Simulation summary

Cd6Te4SSe [Cm]
functional: SevenNet-0 (machine-learned potential)
shear modulus (Hill average): 10.29 GPa
Young's modulus (Hill average): 28.27 GPa
highest zone-centre vibration of the computed cell: 219.9 cm⁻¹
energy of mixing from Cd6S5Se and Cd6Te5Se in the P31m structure: 3.413 meV/atom
Poisson's ratio (Hill average): 0.373
longitudinal speed of sound in a polycrystal: 3.078 km/s

FeCoAl2 [Fm-3m], at 15 GPa
functional: PET-OMAD-S (machine-learned potential)
shear modulus (Hill average): 144.7 GPa
Young's modulus (Hill average): 363.9 GPa
elastic constant C11: 387.6 GPa
elastic constant C12: 181.5 GPa
elastic constant C44: 181.6 GPa
Poisson's ratio (Hill average): 0.258

RhNiSb [P4/nmm]
functional: HSEsol
volume: 15 Å³ per atom

Cu₂AlBSe₄ [I4̄]
functional: evGW0@PBEsol
calculated band gap: 2.4 eV

antiperovskite Sc₃AlC
functional: DFT (PBEsol)
density of states within about 0.2 eV of the Fermi level: 0.233 states/eV per atom

K₄SeSO₆ [P3m1]
functional: r2SCAN meta-GGA
density: 2.734 g/cm³
mean distance to the nearest neighbour: 2.023 Å
lattice constant a: 6.047 Å
lattice constant c: 6.971 Å
mean distance from S to its 3 nearest neighbours: 1.532 Å
mean distance from Se to its 3 nearest neighbours: 1.691 Å

CaPdAg₄ [F4̄3m]
functional: DFT (PBEsol)
bulk modulus: 95 GPa

InBiTe₂ [R3m]
functional: MACE-MPA-0 (machine-learned potential)
shear modulus (Hill average): 12.12 GPa
Young's modulus (Hill average): 31.42 GPa
elastic constant C11: 41.76 GPa
elastic constant C12: 16.78 GPa
elastic constant C13: 17.29 GPa
elastic constant C33: 45.37 GPa

BaMn₂Sb₂O [P4/mmm]
functional: AM05
net magnetic moment: 0.0 μB per atom

Th4N4Br3Cl [I4mm]
functional: r2SCAN meta-GGA
hole mass (harmonic mean over directions): 1.046 m_e
highest zone-centre vibration of the computed cell: 670.9 cm⁻¹
energy of mixing from ThNCl and ThNBr in the P4/nmm structure: 6.617 meV/atom

CdAs2 [I4122], -4.5% biaxial strain in the (110) plane, other dimensions held
functional: DFT (PBEsol)
energy relative to the unstrained cell: 44.96 meV/atom
mean in-plane stress, positive in tension: -7.072 GPa

Sr₂CuO₂F [R3̄m]
functional: DFT (PBEsol)
remark: without LO-TO splitting
highest zone-center phonon frequency: 650 cm⁻¹

MgAg2Sn [P4/mmm]
functional: BEEF-vdW
lowest optical phonon at the zone centre (negative if imaginary): 68.05 cm⁻¹

WMo3Se8 [P-6m2]
functional: r2SCAN+D3(BJ)
remark: without LO-TO splitting
highest zone-center phonon frequency: 357 cm⁻¹

Al₃InO₄Cl₄ [Fmm2]
functional: r2SCAN+D4
calculated band gap: 5.0 eV

BaMn₂PAs [I4mm]
functional: M06-SX
largest spin moment on one atom: 3.859 μB

TiWCoCu [Pmmm]
functional: r2SCAN meta-GGA
lattice constant a: 3.559 Å
lattice constant b: 3.757 Å
lattice constant c: 3.936 Å
density: 11.18 g/cm³
mean distance to the nearest neighbour: 2.588 Å
shortest distance from Ti to its first shell of neighbours: 2.588 Å

BaS3 [Aea2], +2.4% uniaxial strain along [010]
functional: DFT (PBEsol)
energy relative to the unstrained cell: 1.524 meV/atom
uniaxial stress, positive in tension: 0.781 GPa

Zn₃TeS₂ [I2₁2₁2₁], +3% biaxial strain in (001), no Poisson relaxation
functional: MACE-MPA-0 (machine-learned potential)
energy relative to the unstrained cell: 13.56 meV/atom
mean in-plane stress, positive in tension: 3.295 GPa

Zr₄Fe₂Pd₂Bi₃Sb [C2]
functional: DFT (PBEsol)
lowest optical phonon at the zone centre (negative if imaginary): 77.64 cm⁻¹

ZnZrO₃ (zinc zirconate) [R3̄]
functional: r2SCAN meta-GGA
static dielectric constant: 22

low-cristobalite gallium phosphate
functional: PET-OMAD-S (machine-learned potential)
shear modulus (Hill average): 22.70 GPa
Young's modulus (Hill average): 46.81 GPa
Poisson's ratio (Hill average): 0.031
longitudinal speed of sound in a polycrystal: 3.827 km/s
transverse speed of sound in a polycrystal: 2.663 km/s
elastic Debye temperature: 355.5 K

Ca₂HgSSe₂ [Cmc2₁]
functional: DFT-LDA
mean electron effective mass: 0.32 electron masses

MgZnSe₂ [R3m], at p = 6 GPa
functional: r2SCAN meta-GGA
mean lattice thermal conductivity at 300 K: 11.63 W/(m K)
lattice thermal conductivity across the c axis at 300 K: 12.12 W/(m K)
lattice thermal conductivity along the c axis at 300 K: 10.67 W/(m K)
mean lattice thermal conductivity at 300 K with a single isotope of each element: 12.17 W/(m K)